Computed values

We ran MACE-MPA-0 (machine-learned potential) on ordered BaZr₀.₅Ti₀.₅O₃ [P4mm] and found that its energy of formation is -3.3 eV per atom.
We ran PBE on PbSrTi₂O₆ [P4/mmm] and found that its energy of formation is -2.7 eV per atom.
When VSnS₄ [C2/m] is calculated with rVV10, the energy of formation is -0.6 eV per atom.
We ran PET-OMat-S (machine-learned potential) on Ba₃Mg₂Hf₃Sb₁₀ [Amm2] and found that its energy of formation is -0.4 eV per atom.